| compound | space group | system | functional | remark | result |
|---|---|---|---|---|---|
| aqueous cleavage of the Si-N bond of Si(NHSiH₃)(NH₂)₂-NH₂ (a cluster model of silicon nitride) by the HO₂⁻ anion with its O-O bond intact | - | 3 further explicit waters, etchant at 1 mol/L, associative path | ωB97M-V/SMD//B3LYP-D4 | this method missed its lab check; the change with temperature is unreliable; ωB97M-V's Si-N barriers are far below those from measured etch rates | Gibbs free energy of activation ΔG‡ at 80 °C for the greatest climb from the reactants or any previously reached minimum 49.3 kJ mol⁻¹; log₁₀(k_TST/s⁻¹) per bond (80 °C, [etchant] = 1 M) 5.6 |
| NH₃* → NH₂* + H* on Mo(321) precovered with 14.4 NH/nm² | - | 1.11 nm² cell | optB88-vdW//rev-vdW-DF2 | not checked against measurements; the search may have missed a lower arrangement of the layer | energy change of the surface reaction, each species adsorbed on its own -1.35 eV |
| bare, unpassivated (100) MgO | - | C atom (bonded to O and Co; one of 2 alike) of intact adsorbed CoCp(CO)2, coverage 0.71 per nm² | HSE06 ΔSCF on r2SCAN+rVV10 geometries | its lab check passed, but had no case like this; less sure, as electrons probably drifted into a level that the hole pulls down | C 1s binding energy (referenced to the vacuum level of the adsorbate-free surface, calibrated to one measured line) 292.89 eV |
| the reaction Ni(iPr-dad)2(g) + 2 SiH3CH3(g) → NiSi2(s) + 2 iPr-dad(g) + C2H2(g) + 5 H2(g) | - | iPr-dad: 1,4-diisopropyl-1,4-diazabutadiene | ωB97M-V with measured sublimation enthalpies and rev-vdW-DF2's formation energy of the solid | this method missed its lab check | enthalpy change of the reaction at 298 K 2.53 eV |
| ordered Hf₀.₅Zr₀.₅O₂ | Pc, #7 | Al_Zr–Hᵢ complex, net spin 1 μB at charge -1 and 0 μB at charge -2, in a metastable form at charge -1 | r2SCAN | one charge is never the lowest (negative U); the host also self-traps holes; such barriers missed their lab check, and real ones can be far lower | non-radiative hole-capture barrier by Marcus theory, starting from charge state -2 0.00 eV |
| (0001) surface of β-Si₃N₄ covered with NH₂ (6.0 nm⁻²) and NH (6.0 nm⁻²) | - | reaction N-H* + AlMeCl2 → N-AlCl2* + CH4 (first ligand exchange), 1.50 nm² cell | r2SCAN+rVV10 | - | highest occupied level of the slab relative to the vacuum level after the reaction and removal of any gaseous product -4.81 eV; post-reaction slab LUMO (vs. vacuum, any volatile product removed) -1.45 eV; change in slab dipole per cell along the outward normal from before to after the step, once any volatile product has left -0.47 e Å |
| amorphous In-Zn oxide (In:Zn = 1:3) | - | O atom (neighbours Zn at 1.97 Å (which has 4 O), Zn at 2.02 Å (4 O), Zn at 2.04 Å (4 O), In at 2.22 Å (6 O)), defect-free, quenched sample 5, 1 eV broadening, energy scale calibrated to ZnO's measured peak | LAK with a full core hole on r2SCAN geometries | such values missed their lab check; a learned potential made the glass | leading-edge position of the O K-edge XAS at σ_abs = 0.25 Mb 531.93 eV; O K-edge XAS centroid (528–548 eV) 538.13 eV; energy position of peak 1 of 2 in the O K-edge X-ray absorption near-edge structure 535.2 eV; energy position of oxygen K-edge XANES peak 2 of 2 545.2 eV |
| ferroelectric orthorhombic HfO₂ | - | Y_Hf–Zr_Hf complex, charge +1, spin 1, about C1 symmetry, nucleus: Y with 7 O at 2.14 to 2.42 Å, part of the defect, 4.63 Å from the atom with the most spin | DD-PBE0 on HSE06 geometries | the electron may be partly the host's own | Voronoi atomic spin population ρ 0.003 electrons |
| α-cristobalite SiO₂(101) surface with 4.9 single silanol groups per nm² | - | O atom (in C8H23OSb2Si2; bonded to C and Sb; accepting an H bond from O) of the adsorbed product of the step O-Sb(OEt)2* + Sb(SiMe3)3 → O-Sb(OEt)(Sb(SiMe3)2)* + SiMe3(OEt) (earlier: Sb(OEt)3 binds at O-H and loses OEt as EtOH), coverage 0.61 per nm² | r2SCAN on r2SCAN+rVV10 geometries | the product may have lower forms; less sure, as electrons probably drifted into a level that the hole pulls down | atoms-in-molecules (AIM) charge on O with the core vacancy present and its charge counted -0.71 e; Bader electrons gained by the adsorbate upon core-hole creation (overestimates the charge transfer) 0.13 |
| the aqueous cleavage of the Si-H bond of SiH(SiH3)F-H (a cluster model of silicon) by OH⁻ | - | 3 further explicit waters, etchant at 1 mol/L, associative path | ωB97M-V/SMD//B3LYP-D4 | this method missed its lab check; another path, with a much lower barrier, may be taken instead; rough, as its top isn't a saddle | gas-phase electronic contribution to ΔG‡ at 25 °C 55.0 kJ mol⁻¹; implicit solvation term in ΔG‡ (25 °C) 11.9 kJ mol⁻¹; zero-point component ΔE_ZPE of the Gibbs activation energy at 25 °C -19.9 kJ mol⁻¹; thermal enthalpy contribution to ΔG‡ at 25 °C 1.0 kJ mol⁻¹; ΔG‡ − ΔH‡ at 25 °C (entropic term, −TΔS‡) -5.8 kJ mol⁻¹ |
| fluorine interstitial close to the amorphous Al₂O₃/amorphous InGaZn₄O₇ interface | - | 5.3 Å into the amorphous Al2O3 from interface 1, bonded to 2 Al at charge +1, bonded to 1 Al at charge -1 | HSE06 | one site in one model; a metastable level; the glass itself may hold the carrier; includes a wider rearrangement of the stack; involves a charge at which the stack's own anions bond to each other; this method missed its lab check; includes rebonding | ΔQ between the relaxed geometries of charge states +1 and 0 8.5 amu^½ Å |
| Al₃Sc | Pm-3m, #221 | L12 structure, in shear on (001) along [110], other stresses relaxed | r2SCAN | - | true shear stress at a shear strain of 21% 11.8 GPa |
| TiSi₂ | Fddd, #70 | vacancy-assisted Sb migration, on Si's site, paired with a vacancy of Si, axes a < b < c | RPBE on r2SCAN geometries | the same calculation in r2SCAN missed its lab check | activation energy for diffusion with a frozen-in vacancy concentration 0.45 eV |
| MgBr₂ stacked parallel on HfSe₂ at the halfway registry between AbC AbC and AbC BcA | - | sites lettered from the bottom, anions in capitals, strained to a common lattice | optB86b-vdW | not checked against measurements | electrostatic potential difference (vacuum above minus vacuum below) 108.0 mV |
| rutile TiO₂(110), clean surface | - | reaction SiH3(NiPr2) → SiH3* + NiPr2* (dissociative adsorption), 1.15 nm² cell | rev-vdW-DF2//r2SCAN+rVV10 | not checked against measurements; sensitive to the slab's thickness | adsorption energy before reaction, E(adsorbed) − E(separated) -0.88 eV; energy of the product relative to the separated reactants -1.40 eV; energy of reaction from isolated reactants to product, at the best site identified -1.59 eV |
| gaseous ZnC8H24N2SSi2, the monomer of Zn2(C7H21N2SSi2)2(Me)2 (C7H21N2SSi2 has SMILES C[S+]([N-][Si](C)(C)C)[N-][Si](C)(C)C) | - | from the crystal with space group P21/c, 4 formula units per primitive cell | rev-vdW-DF2 | - | dipole moment magnitude 2.01 D |
| HCl* → Cl* + H* step on Al-terminated RuAl(100) carrying a preadsorbed chlorine density of 5.6 per nm² | - | 1.07 nm² cell | harmonic transition-state theory on RPBE//rev-vdW-DF2 | the search may have missed a lower arrangement of the layer; any barrier to entering the layer is left out | base-10 logarithm of the reaction probability per incident gas molecule at 300 °C, if not blocked by the layer -3.5 |
| a bilayer of PtSSe (Se-Pt-S from the bottom) on SnS2 midway between AbC AcB and AbC BaC stacking | - | sites lettered from the bottom, anions in capitals, strained to a common lattice | optB86b-vdW | not checked against measurements; sensitive to the choice of valence shells | relative stacking energy (AbC AcB set to zero) 22.39 meV per unit cell; interlayer spacing d (between the facing atomic planes) 3.127 Å |
| uncovered (110) face of copper | - | Co atom (in C6H5CoO; bonded to 6 C, and to 4 Cu of the surface) of the adsorbed product of the step CoCp(CO)2 → Co(C5H5)(CO)* + CO*, coverage 0.93 per nm² | RPBE ΔSCF on r2SCAN+rVV10 geometries | its lab check passed, but had no case like this; its calibration, in a metal, may not carry over; the product may have lower forms; less sure for a transition metal in a compound | Co 2p3/2 binding energy (referenced to the Fermi level, calibrated to one measured line) 778.45 eV |
| titanium substituted for aluminum at the coincidence-site-lattice (CSL) interface of Al₃Sc(111) and Ru(0001) | - | one solute atom per 0.87 nm², matched at 3:13 surface cells, rotated by 16.1°, Ru strained by 2.7% and 2.7% | r2SCAN | not checked against measurements; an idealized interface, with no sites tried inside the Ru | lowest segregation energy, referenced to a substitutional site in bulk Al₃Sc (negative values favour segregation) -0.42 eV |
| wurtzite GaN | - | point defect Ru_Ga, charge 0, spin 1/2, about Cs symmetry, nucleus: Ga with 4 N at 1.94 to 1.96 Å, 3.11 Å from the atom with the most spin, mean of 2 alike | DD-PBE0 on HSE06 geometries | - | ⁶⁹Ga quadrupole coupling constant -4.38 MHz; Voronoi atomic spin population ρ 0.001 electrons |
| Au_Ta in a-TaB₂ | - | mean over sites | PBEsol on r2SCAN geometries | not checked against measurements; a learned potential made the glass | substitution energy with bulk Au and bulk Ta as reference states 3.32 eV |
| cubic BN | - | point defect Cr_B, charge -2, spin 5/2, about Td symmetry, nucleus: N with 3 B at 1.48 Å and 1 Cr at 1.88 Å, 1.88 Å from the atom with the most spin, mean of 4 alike | HSE06 | - | p-orbital spin population in the atom's PAW sphere 0.002 electrons |
| amorphous oxide of In and Ga in the atomic ratio 1:5 | - | O atom (bonded to 2 In and 1 Ga; 2.53 Å from the defect) at interstitial H (charge -1; as a hydroxyl; nearest metals Ga at 2.3 Å, Ga at 2.7 Å, Ga at 2.7 Å, Ga at 2.7 Å and In at 2.8 Å) | r2SCAN | not checked against measurements; a learned potential made the glass; metals trap two of the electrons, and in HSE06 such forms are almost never as stable as charge +1; includes a lasting rearrangement of the glass; without the cell's charged background, about 0.2 eV higher per unit of positive charge; with the core hole its sign may differ | O 1s BE shift (initial state only) vs. mean O BE of the defect-free film -0.32 eV; ΔEB(O 1s, initial state) with respect to the same site in the defect-free cell 0.21 eV |